- La2CuInSe5 (lanthanum copper indium selenide) (Pnma, orthorhombic): r2SCAN shifted to the HSE06 gap theoretical absorption onset energy minus bandgap 0.22 eV, direct-transition absorption onset at α = 10 × 10⁴ cm⁻¹ 2.32 eV, linear absorption coefficient (direct transitions, 589 nm) 5.2 per μm, ideal solar cell efficiency for a 0.5 μm thick absorber with direct absorption only 26.2 %
- Na2MnN2 (sodium manganese nitride) (Ibam, orthorhombic): r2SCAN shifted to the HSE06 gap theoretical absorption onset energy minus bandgap 0.64 eV, direct-transition absorption onset at α = 10 × 10⁴ cm⁻¹ 2.81 eV, linear absorption coefficient (direct transitions, 589 nm) 0.00 per μm, ideal solar cell efficiency for a 0.5 μm thick absorber with direct absorption only 7.3 %
- YScCF2 (P3m1, trigonal): r2SCAN shifted to the HSE06 gap theoretical absorption onset energy minus bandgap 0.35 eV, direct-transition absorption onset at α = 10 × 10⁴ cm⁻¹ 2.43 eV, linear absorption coefficient (direct transitions, 589 nm) 0.00 per μm, ideal solar cell efficiency for a 0.5 μm thick absorber with direct absorption only 13.1 %
- Cu2BeSiSe4 (I-42m, tetragonal): r2SCAN shifted to the HSE06 gap theoretical absorption onset energy minus bandgap 0.09 eV, direct-transition absorption onset at α = 10 × 10⁴ cm⁻¹ 2.95 eV, linear absorption coefficient (direct transitions, 589 nm) 2.7 per μm, ideal solar cell efficiency for a 0.5 μm thick absorber with direct absorption only 24.4 %
- LiRuCl6 (C2/m): r2SCAN+rVV10 shifted to the HSE06 gap theoretical absorption onset energy minus bandgap 0.08 eV, direct-transition absorption onset at α = 10 × 10⁴ cm⁻¹ 1.94 eV, linear absorption coefficient (direct transitions, 589 nm) 36 per μm, ideal solar cell efficiency for a 0.5 μm thick absorber with direct absorption only 27.5 %
- ordered Mg0.5Hg0.5Se (Cm, monoclinic): r2SCAN+rVV10 shifted to the HSE06 gap theoretical absorption onset energy minus bandgap 0.09 eV, direct-transition absorption onset at α = 10 × 10⁴ cm⁻¹ 2.52 eV, linear absorption coefficient (direct transitions, 589 nm) 6.1 per μm, ideal solar cell efficiency for a 0.5 μm thick absorber with direct absorption only 29.2 %
- K2Th2S5 (potassium thorium sulfide) (Cmce, orthorhombic): r2SCAN+rVV10 shifted to the HSE06 gap theoretical absorption onset energy minus bandgap 1.03 eV, direct-transition absorption onset at α = 10 × 10⁴ cm⁻¹ 3.43 eV, linear absorption coefficient (direct transitions, 589 nm) 0.81 per μm, ideal solar cell efficiency for a 0.5 μm thick absorber with direct absorption only 11.9 %
- YAu2(SO4)4 (C2/m, monoclinic): r2SCAN shifted to the HSE06 gap theoretical absorption onset energy minus bandgap 0.12 eV, direct-transition absorption onset at α = 10 × 10⁴ cm⁻¹ 4.01 eV, linear absorption coefficient (direct transitions, 589 nm) 1.3 per μm, ideal solar cell efficiency for a 0.5 μm thick absorber with direct absorption only 4.2 %
- SnBS3 (P2_1/c, monoclinic): r2SCAN+rVV10 shifted to the HSE06 gap theoretical absorption onset energy minus bandgap 0.21 eV, direct-transition absorption onset at α = 10 × 10⁴ cm⁻¹ 2.93 eV, linear absorption coefficient (direct transitions, 589 nm) 0.00 per μm, ideal solar cell efficiency for a 0.5 μm thick absorber with direct absorption only 10.4 %
- YCr2S4 (Imma): r2SCAN shifted to the HSE06 gap theoretical absorption onset energy minus bandgap 0.36 eV, direct-transition absorption onset at α = 10 × 10⁴ cm⁻¹ 2.21 eV, linear absorption coefficient (direct transitions, 589 nm) 4.3 per μm, ideal solar cell efficiency for a 0.5 μm thick absorber with direct absorption only 17.8 %
- TmLuCu2O2Se2 (P4mm, tetragonal): r2SCAN shifted to the HSE06 gap (remark: 4f levels left out) theoretical absorption onset energy minus bandgap 0.05 eV, direct-transition absorption onset at α = 10 × 10⁴ cm⁻¹ 3.52 eV, linear absorption coefficient (direct transitions, 589 nm) 0.00 per μm, ideal solar cell efficiency for a 0.5 μm thick absorber with direct absorption only 15.1 %
- KMo3O6(PO4)2 (P2_1/m, monoclinic): r2SCAN+U shifted to the HSE06 gap theoretical absorption onset energy minus bandgap 0.33 eV, direct-transition absorption onset at α = 10 × 10⁴ cm⁻¹ 2.48 eV, linear absorption coefficient (direct transitions, 589 nm) 0.00 per μm, ideal solar cell efficiency for a 0.5 μm thick absorber with direct absorption only 4.9 %
- NiSeO2 (C2): r2SCAN+U+rVV10 shifted to the HSE06 gap theoretical absorption onset energy minus bandgap 0.41 eV, direct-transition absorption onset at α = 10 × 10⁴ cm⁻¹ 2.58 eV, linear absorption coefficient (direct transitions, 589 nm) 0.00 per μm, ideal solar cell efficiency for a 0.5 μm thick absorber with direct absorption only 10.9 %
- Sm2PdO4 (Cmce): r2SCAN shifted to the HSE06 gap (remark: 4f levels left out) theoretical absorption onset energy minus bandgap 0.84 eV, direct-transition absorption onset at α = 10 × 10⁴ cm⁻¹ 2.55 eV, linear absorption coefficient (direct transitions, 589 nm) 0.026 per μm, ideal solar cell efficiency for a 0.5 μm thick absorber with direct absorption only 8.1 %
- AgHBr3 (P-1, triclinic): r2SCAN+rVV10 shifted to the HSE06 gap theoretical absorption onset energy minus bandgap 0.04 eV, direct-transition absorption onset at α = 10 × 10⁴ cm⁻¹ 2.77 eV, linear absorption coefficient (direct transitions, 589 nm) 0.00 per μm, ideal solar cell efficiency for a 0.5 μm thick absorber with direct absorption only 14.8 %
- Nd4O4Se3 (Amm2, orthorhombic): r2SCAN shifted to the HSE06 gap (remark: 4f levels left out) theoretical absorption onset energy minus bandgap 0.17 eV, direct-transition absorption onset at α = 10 × 10⁴ cm⁻¹ 2.47 eV, linear absorption coefficient (direct transitions, 589 nm) 0.00 per μm, ideal solar cell efficiency for a 0.5 μm thick absorber with direct absorption only 14.0 %
- CuAu2PS4 (P1): r2SCAN shifted to the HSE06 gap theoretical absorption onset energy minus bandgap 0.61 eV, direct-transition absorption onset at α = 10 × 10⁴ cm⁻¹ 2.79 eV, linear absorption coefficient (direct transitions, 589 nm) 0.00 per μm, ideal solar cell efficiency for a 0.5 μm thick absorber with direct absorption only 11.2 %
- Cs2KCu3P2 (cesium potassium copper phosphide) (R-3m, rhombohedral): r2SCAN+rVV10 shifted to the HSE06 gap theoretical absorption onset energy minus bandgap 0.06 eV, direct-transition absorption onset at α = 10 × 10⁴ cm⁻¹ 2.53 eV, linear absorption coefficient (direct transitions, 589 nm) 0.00 per μm, ideal solar cell efficiency for a 0.5 μm thick absorber with direct absorption only 16.8 %
- Rb4OsO4 (rubidium osmium oxide) (I4/m, tetragonal): r2SCAN shifted to the HSE06 gap theoretical absorption onset energy minus bandgap 0.62 eV, direct-transition absorption onset at α = 10 × 10⁴ cm⁻¹ 2.97 eV, linear absorption coefficient (direct transitions, 589 nm) 0.00 per μm, ideal solar cell efficiency for a 0.5 μm thick absorber with direct absorption only 2.8 %
- AgMnPdO4 (silver manganese palladium oxide) (Imma, orthorhombic): r2SCAN+U shifted to the HSE06 gap theoretical absorption onset energy minus bandgap 0.49 eV, direct-transition absorption onset at α = 10 × 10⁴ cm⁻¹ 2.04 eV, linear absorption coefficient (direct transitions, 589 nm) 9.0 per μm, ideal solar cell efficiency for a 0.5 μm thick absorber with direct absorption only 16.9 %
- Tl3PmDy2Se6 (thallium promethium dysprosium selenide) (C2/m, monoclinic): r2SCAN+rVV10 shifted to the HSE06 gap (remark: 4f levels left out) theoretical absorption onset energy minus bandgap 1.06 eV, direct-transition absorption onset at α = 10 × 10⁴ cm⁻¹ 3.43 eV, linear absorption coefficient (direct transitions, 589 nm) 0.00 per μm, ideal solar cell efficiency for a 0.5 μm thick absorber with direct absorption only 4.6 %
- Ni2Fe3V(PO4)6 (R3, rhombohedral): r2SCAN+U shifted to the HSE06 gap theoretical absorption onset energy minus bandgap 0.13 eV, direct-transition absorption onset at α = 10 × 10⁴ cm⁻¹ 2.88 eV, linear absorption coefficient (direct transitions, 589 nm) 0.00 per μm, ideal solar cell efficiency for a 0.5 μm thick absorber with direct absorption only 8.5 %
- Hg3In2S6 (R3): r2SCAN+rVV10 shifted to the HSE06 gap theoretical absorption onset energy minus bandgap 0.03 eV, direct-transition absorption onset at α = 10 × 10⁴ cm⁻¹ 2.94 eV, linear absorption coefficient (direct transitions, 589 nm) 6.0 per μm, ideal solar cell efficiency for a 0.5 μm thick absorber with direct absorption only 30.2 %
- Ba4La2Cu6O13 (Fmmm): r2SCAN shifted to the HSE06 gap theoretical absorption onset energy minus bandgap 0.08 eV, direct-transition absorption onset at α = 10 × 10⁴ cm⁻¹ 2.87 eV, linear absorption coefficient (direct transitions, 589 nm) 0.00 per μm, ideal solar cell efficiency for a 0.5 μm thick absorber with direct absorption only 11.8 %
- O1-CoO2 (P-3m1): r2SCAN+U+rVV10 shifted to the HSE06 gap theoretical absorption onset energy minus bandgap 0.59 eV, direct-transition absorption onset at α = 10 × 10⁴ cm⁻¹ 2.82 eV, linear absorption coefficient (direct transitions, 589 nm) 0.00 per μm, ideal solar cell efficiency for a 0.5 μm thick absorber with direct absorption only 6.4 %
- Na2TiV2Se6 (P-1): r2SCAN shifted to the HSE06 gap theoretical absorption onset energy minus bandgap 0.02 eV, direct-transition absorption onset at α = 10 × 10⁴ cm⁻¹ 0.88 eV, linear absorption coefficient (direct transitions, 589 nm) 23 per μm, ideal solar cell efficiency for a 0.5 μm thick absorber with direct absorption only 22.2 %
- Rb4BeSb2 (rubidium beryllium antimonide) (R-3m, rhombohedral): r2SCAN+rVV10 shifted to the HSE06 gap theoretical absorption onset energy minus bandgap 0.69 eV, direct-transition absorption onset at α = 10 × 10⁴ cm⁻¹ 2.54 eV, linear absorption coefficient (direct transitions, 589 nm) 0.36 per μm, ideal solar cell efficiency for a 0.5 μm thick absorber with direct absorption only 13.4 %
- K2CdGeTe4 (I-42m, tetragonal): r2SCAN+rVV10 shifted to the HSE06 gap theoretical absorption onset energy minus bandgap 0.74 eV, direct-transition absorption onset at α = 10 × 10⁴ cm⁻¹ 2.35 eV, linear absorption coefficient (direct transitions, 589 nm) 2.6 per μm, ideal solar cell efficiency for a 0.5 μm thick absorber with direct absorption only 16.2 %
- MgWF6 (magnesium tungsten fluoride) (R-3, rhombohedral): r2SCAN+U shifted to the HSE06 gap theoretical absorption onset energy minus bandgap 0.09 eV, direct-transition absorption onset at α = 10 × 10⁴ cm⁻¹ 6.18 eV, linear absorption coefficient (direct transitions, 589 nm) 0.00 per μm, ideal solar cell efficiency for a 0.5 μm thick absorber with direct absorption only 1.7 %
- Li2VO2F2 (Cm): r2SCAN+U shifted to the HSE06 gap theoretical absorption onset energy minus bandgap 0.00 eV, direct-transition absorption onset at α = 10 × 10⁴ cm⁻¹ 2.79 eV, linear absorption coefficient (direct transitions, 589 nm) 0.00 per μm, ideal solar cell efficiency for a 0.5 μm thick absorber with direct absorption only 7.2 %
- BaFe2OS2 (Pmmn, orthorhombic): r2SCAN shifted to the HSE06 gap theoretical absorption onset energy minus bandgap 0.02 eV, direct-transition absorption onset at α = 10 × 10⁴ cm⁻¹ 2.55 eV, linear absorption coefficient (direct transitions, 589 nm) 0.00 per μm, ideal solar cell efficiency for a 0.5 μm thick absorber with direct absorption only 12.3 %
- InMoSbO6 (P42nm): r2SCAN shifted to the HSE06 gap theoretical absorption onset energy minus bandgap 0.13 eV, direct-transition absorption onset at α = 10 × 10⁴ cm⁻¹ 2.08 eV, linear absorption coefficient (direct transitions, 589 nm) 16 per μm, ideal solar cell efficiency for a 0.5 μm thick absorber with direct absorption only 17.0 %